Q: What does PBEsol give for a single N adatom on a MoS$_2$ monolayer (remark: not checked against measurements; the adatom is metastable, as it's lower once it enters or rearranges the surface)?
A: The energy change on adsorbing an isolated atom on the surface (negative if bound) is -1.761 eV.

Task: estimate the PBEsol result for a single Co adatom on one layer of pseudomorphic Nb on Mo(110) (remark: the same calculation in r2SCAN+rVV10 missed its lab check on metal adatoms; functionals disagree on its spin; the added element's arrangement is assumed).
Answer: energy change on adsorbing an isolated atom on the surface (negative if bound) -5.176 eV

Task: estimate the RPBE result for a Mo adatom on Zr(0001) (remark: the same calculation in r2SCAN+rVV10 missed its lab check on metal adatoms; the program warned about an electronic state; functionals disagree on its spin; the slab's magnetism may be an artefact).
Answer: energy change on adsorbing an isolated atom on the surface (negative if bound) -3.891 eV

Q: What does r2SCAN+rVV10 give for a single W adatom on one layer of pseudomorphic Au on Ru(0001) (remark: this method missed its lab check on metal adatoms; the adatom is metastable, as it's lower once it enters or rearranges the surface; functionals disagree on its spin; the added element's arrangement is assumed)?
A: The energy change on adsorbing an isolated atom on the surface (negative if bound) is -2.679 eV.

Task: estimate the RPBE result for a single Mo adatom on bare TiN(100) (remark: the same calculation in r2SCAN+rVV10 missed its lab check on metal adatoms; the program warned about an electronic state; functionals disagree on its spin).
Answer: energy change on adsorbing an isolated atom on the surface (negative if bound) -1.693 eV

Task: estimate the r2SCAN+rVV10 result for an isolated Cu adatom on Cu(100) with 0.25 ML I (remark: this method missed its lab check on metal adatoms; the added element's arrangement is assumed).
Answer: energy change on adsorbing an isolated atom on the surface (negative if bound) -3.409 eV

Q: What does RPBE give for a single ruthenium adatom on W(110) whose surface layer is a quarter Cu (remark: the same calculation in r2SCAN+rVV10 missed its lab check on metal adatoms; the added element's arrangement is assumed)?
A: The energy change on adsorbing an isolated atom on the surface (negative if bound) is -6.192 eV.

Q: What does RPBE give for a Pt adatom on Ni(111) (remark: the same calculation in r2SCAN+rVV10 missed its lab check on metal adatoms)?
A: The energy change on adsorbing an isolated atom on the surface (negative if bound) is -4.117 eV.

Q: What does RPBE give for a single Ir adatom on Ir(111) with the in-plane lattice compressed by 1.5% in both directions (remark: the same calculation in r2SCAN+rVV10 missed its lab check on metal adatoms)?
A: The energy change on adsorbing an isolated atom on the surface (negative if bound) is -4.601 eV.

Q: What does rev-vdW-DF2 give for a single Cu adatom on bare CoSi2(111), ending in a Si-Co-Si trilayer (remark: the same calculation in r2SCAN+rVV10 missed its lab check on metal adatoms)?
A: The energy change on adsorbing an isolated atom on the surface (negative if bound) is -4.058 eV.

Task: estimate the PBEsol result for one Ir adatom on strained Rh(111) (ε$_{xx}$ = ε$_{yy}$ = +1.5%) (remark: the same calculation in r2SCAN+rVV10 missed its lab check on metal adatoms; functionals disagree on its spin).
Answer: energy change on adsorbing an isolated atom on the surface (negative if bound) -6.035 eV

Task: estimate the RPBE result for a C adatom on Al(111) (remark: not checked against measurements).
Answer: energy change on adsorbing an isolated atom on the surface (negative if bound) -6.272 eV